Simulation summary

r²SCAN predicts that orthorhombic Mo₃Nb₂Ti (Cmm2) ((100) in-plane biaxial strain of +2.4%) has a density of states N(E) averaged over approximately E_F ± 0.2 eV of 1.029 states/eV per atom, an E_strained − E_unstrained of 18.94 meV per atom and an average of the two in-plane principal stresses (tension taken as positive) of 7.112 GPa.
PET-MAD-S 1.6 (machine-learned potential) gives V2MoAu (P4/mmm) (on the lattice of Ti2MoAu) (remark: without LO-TO splitting) a highest-frequency Γ mode without LO–TO splitting of 237 1/cm.
HSE06 gives hexagonal Al₃Mo₄ (P6/mmm) (in the unit cell of Nb₄Al₃) a computed band gap E_g of 0.0 eV.
r²SCAN gives monoclinic GaGe (Cm) a ρ of 5.634 g/cm^3, a ⟨d_NN⟩ of 2.473 Å, an a of 7.931 Å, a unit cell dimension b of 3.043 Å, a unit cell dimension c of 7.973 Å and an interaxial angle β in the conventional cell of 119.3 °.
N12 gives orthorhombic ordered BaSe₀.₂₅S₀.₅Te₀.₂₅ (Pmmm) (+1% [001] uniaxial strain) a volume of 36 Å³ per atom.
HSE06 gives EuIr3B2 (P6/mmm) (remark: without LO-TO splitting) a highest-frequency Γ mode without LO–TO splitting of 662 1/cm.
PBEsol gives tetragonal ordered Cd₀.₅Hg₀.₅Se (P4̄m2) (8 GPa) a computed band gap E_g of 0.0 eV.
LDA predicts that monoclinic Zn₅MgSSe₅ (Pm) has an effective mass of electrons of 0.11 m₀.